ωB97M-V//ωB97X-D3(BJ) gives the homogeneous gas reaction RuO<sub>4</sub> + SiH<sub>2</sub>Cl<sub>2</sub> → RuO<sub>3</sub>(SiH<sub>2</sub>ClO)Cl (addition route) a quantum tunnelling correction factor at 100 °C from the Eckart model for the highest transition state of 1, a quantum tunnelling correction factor at 200 °C from the Eckart model for the highest transition state of 1, a quantum tunnelling correction factor at 300 °C from the Eckart model for the highest transition state of 1 and a quantum tunnelling correction factor at 400 °C from the Eckart model for the highest transition state of 1. ωB97M-V//ωB97X-D3(BJ) predicts that the gas-phase reaction AlCl₃ + HI → AlCl₂I + HCl has a quantum tunnelling correction factor at 100 °C from the Eckart model for the highest transition state of 1, a quantum tunnelling correction factor at 200 °C from the Eckart model for the highest transition state of 1, a quantum tunnelling correction factor at 300 °C from the Eckart model for the highest transition state of 1 and a quantum tunnelling correction factor at 400 °C from the Eckart model for the highest transition state of 1. ωB97M-V//ωB97X-D3(BJ) predicts that the gas-phase ligand exchange Ru(CH3)Cp(CO)2 + AlH3 → RuH(CH3)(CO)2 + AlH2Cp has a quantum tunnelling correction factor at 100 °C from the Eckart model for the highest transition state of 1, a quantum tunnelling correction factor at 200 °C from the Eckart model for the highest transition state of 1, a quantum tunnelling correction factor at 300 °C from the Eckart model for the highest transition state of 1 and a quantum tunnelling correction factor at 400 °C from the Eckart model for the highest transition state of 1. ωB97M-V//ωB97X-D3(BJ) gives the gas-phase silylation reaction TiI₄ + Si₂Cl₆ → Ti(SiCl₃)I₃ + SiCl₃I a quantum tunnelling correction factor at 100 °C from the Eckart model for the highest transition state of 1, a quantum tunnelling correction factor at 200 °C from the Eckart model for the highest transition state of 1, a quantum tunnelling correction factor at 300 °C from the Eckart model for the highest transition state of 1 and a quantum tunnelling correction factor at 400 °C from the Eckart model for the highest transition state of 1. ωB97M-V//ωB97X-D3(BJ) predicts that the gas-phase abstraction pathway from MoO<sub>2</sub>Cl<sub>2</sub> + SiCl<sub>3</sub> to MoO<sub>2</sub>Cl + SiCl<sub>4</sub> has a quantum tunnelling correction factor at 100 °C from the Eckart model for the highest transition state of 1, a quantum tunnelling correction factor at 200 °C from the Eckart model for the highest transition state of 1, a quantum tunnelling correction factor at 300 °C from the Eckart model for the highest transition state of 1 and a quantum tunnelling correction factor at 400 °C from the Eckart model for the highest transition state of 1. ωB97M-V//ωB97X-D3(BJ) predicts that the gas-phase insertion MoH2Cp2 + SiH2 → MoH(SiH3)Cp2 has a quantum tunnelling correction factor at 100 °C from the Eckart model for the highest transition state of 1, a quantum tunnelling correction factor at 200 °C from the Eckart model for the highest transition state of 1, a quantum tunnelling correction factor at 300 °C from the Eckart model for the highest transition state of 1 and a quantum tunnelling correction factor at 400 °C from the Eckart model for the highest transition state of 1. ωB97M-V//ωB97X-D3(BJ) gives the ligand-exchange pathway from MoO<sub>2</sub>I<sub>2</sub> + Al(CH<sub>3</sub>)<sub>3</sub> to MoO<sub>2</sub>(CH<sub>3</sub>)I + Al(CH<sub>3</sub>)<sub>2</sub>I in the gas phase a quantum tunnelling correction factor at 100 °C from the Eckart model for the highest transition state of 1, a quantum tunnelling correction factor at 200 °C from the Eckart model for the highest transition state of 1, a quantum tunnelling correction factor at 300 °C from the Eckart model for the highest transition state of 1 and a quantum tunnelling correction factor at 400 °C from the Eckart model for the highest transition state of 1. ωB97M-V//ωB97X-D3(BJ) gives the ligand-exchange pathway from InCl<sub>3</sub> + SiH<sub>2</sub>Cl<sub>2</sub> to InHCl<sub>2</sub> + SiHCl<sub>3</sub> in the gas phase a quantum tunnelling correction factor at 100 °C from the Eckart model for the highest transition state of 1, a quantum tunnelling correction factor at 200 °C from the Eckart model for the highest transition state of 1, a quantum tunnelling correction factor at 300 °C from the Eckart model for the highest transition state of 1 and a quantum tunnelling correction factor at 400 °C from the Eckart model for the highest transition state of 1. ωB97M-V//ωB97X-D3(BJ) predicts that the gas-phase conversion of HfF<sub>4</sub> to HfClF<sub>3</sub> via protonolysis by HCl with release of HF has a quantum tunnelling correction factor at 100 °C from the Eckart model for the highest transition state of 1, a quantum tunnelling correction factor at 200 °C from the Eckart model for the highest transition state of 1, a quantum tunnelling correction factor at 300 °C from the Eckart model for the highest transition state of 1 and a quantum tunnelling correction factor at 400 °C from the Eckart model for the highest transition state of 1. ωB97M-V//ωB97X-D3(BJ) gives the gas-phase reaction MoOCl4 + SiF(OSiH3)3 → Mo(OSi(OSiH3)3)Cl4F (second reactant: a molecular model of a fluoride; surface modeled: silica) a quantum tunnelling correction factor at 100 °C from the Eckart model for the highest transition state of 1, a quantum tunnelling correction factor at 200 °C from the Eckart model for the highest transition state of 1, a quantum tunnelling correction factor at 300 °C from the Eckart model for the highest transition state of 1 and a quantum tunnelling correction factor at 400 °C from the Eckart model for the highest transition state of 1. ωB97M-V//ωB97X-D3(BJ) predicts that the gas-phase abstraction AlH(CH3)2 + OH → Al(CH3)2 + H2O has a quantum tunnelling correction factor at 100 °C from the Eckart model for the highest transition state of 1, a quantum tunnelling correction factor at 200 °C from the Eckart model for the highest transition state of 1, a quantum tunnelling correction factor at 300 °C from the Eckart model for the highest transition state of 1 and a quantum tunnelling correction factor at 400 °C from the Eckart model for the highest transition state of 1. ωB97M-V//ωB97X-D3(BJ) predicts that the gas-phase abstraction Ti(N(CH3)2)4 + H → Ti(CH3NCH2)(N(CH3)2)3 + H2 has a quantum tunnelling correction factor at 100 °C from the Eckart model for the highest transition state of 2, a quantum tunnelling correction factor at 200 °C from the Eckart model for the highest transition state of 1.5, a quantum tunnelling correction factor at 300 °C from the Eckart model for the highest transition state of 1.3 and a quantum tunnelling correction factor at 400 °C from the Eckart model for the highest transition state of 1.2.